Computed values

RPBE run on Sr2NbSnO6 [#87] finished: density of states within about 0.2 eV of the Fermi level = 0.190 states/eV per atom
LAK run on NiAs-type MoN [P63/mmc], -4.5% uniaxial strain along [0001], other dimensions held finished: density of states within about 0.2 eV of the Fermi level = 0.421 states/eV per atom, mean Fermi velocity = 7.383 10⁵ m/s
r2SCAN run on IrNiSi2 [#31] finished: density of states within about 0.2 eV of the Fermi level = 0.156 states/eV per atom
r2SCAN run on PtHg2GaPb2 [#166] finished: density of states within about 0.2 eV of the Fermi level = 0.360 states/eV per atom
revTPSS run on CoPt [#221] finished: density of states within about 0.2 eV of the Fermi level = 1.343 states/eV per atom, spin polarisation near the Fermi level = -85.55 %, largest spin moment on one atom = 1.994 μB; vs measured: CoPt (CuAuI type, P4/mmm): ordered moment 1.6 μB (for Co, atomically ordered)
r2SCAN run on palladium [#225], P = 5 GPa finished: density of states within about 0.2 eV of the Fermi level = 1.973 states/eV per atom, mean Fermi velocity = 3.056 10⁵ m/s
WC run on LaO2 [#225], P = 4 GPa finished: density of states within about 0.2 eV of the Fermi level = 1.697 states/eV per atom, mean Fermi velocity = 1.832 10⁵ m/s
PBEsol run on ordered Ta0.5Nb0.5Se4 [#89] finished: density of states within about 0.2 eV of the Fermi level = 0.260 states/eV per atom, shear modulus (Hill average) = 34.76 GPa, Young's modulus (Hill average) = 85.49 GPa, elastic constant C11 = 114.1 GPa, elastic constant C12 = 27.75 GPa, elastic constant C13 = 14.24 GPa
TPSS run on dinickel germanide [#194] finished: density of states within about 0.2 eV of the Fermi level = 0.607 states/eV per atom
PBE run on In6Sn [#12], biaxially strained by +1.5% in the (001) plane, cell otherwise fixed (remark: doubtful: the k-mesh, or the interpolation on it, may be too coarse) finished: density of states within about 0.2 eV of the Fermi level = 0.442 states/eV per atom
r2SCAN+D3(BJ) run on SbGaNAs [Pmm2] finished: density of states within about 0.2 eV of the Fermi level = 0.236 states/eV per atom, mean Fermi velocity = 5.585 10⁵ m/s
revPBE+D3(BJ) run on Al [Fm-3m], started as fcc finished: density of states within about 0.2 eV of the Fermi level = 0.387 states/eV per atom, mean Fermi velocity = 14.21 10⁵ m/s, shear modulus (Hill average) = 41.93 GPa, Young's modulus (Hill average) = 109.5 GPa, elastic constant C11 = 140.8 GPa, elastic constant C12 = 70.08 GPa; vs measured: shear modulus 26.1 GPa (fcc, polycrystal), Young's modulus 69 GPa (wire), C11 108 GPa (fcc, single crystal, 298 K), C12 61.3 GPa (cubic, single crystal, 298 K)
PBEsol run on HfVSiO6 [#156], P = 10 GPa finished: density of states within about 0.2 eV of the Fermi level = 0.535 states/eV per atom, spin polarisation near the Fermi level = 100 %, largest spin moment on one atom = 1.207 μB
PBE run on Au5Ag2 [R-3m] finished: density of states within about 0.2 eV of the Fermi level = 0.286 states/eV per atom
PBEsol run on SrGa2H2 [#164] finished: density of states within about 0.2 eV of the Fermi level = 0.048 states/eV per atom, Drude plasma energy (mean over directions) = 1.738 eV, resistivity times mean free path, ρλ (mean over directions) = 102.8 10⁻¹⁶ Ω m², resistivity times mean free path, ρλ (in the basal plane) = 100.6 10⁻¹⁶ Ω m²
PBE run on Sc2CrSiN4 [#187] finished: density of states within about 0.2 eV of the Fermi level = 0.351 states/eV per atom, spin polarisation near the Fermi level = -16.64 %, largest spin moment on one atom = 2.524 μB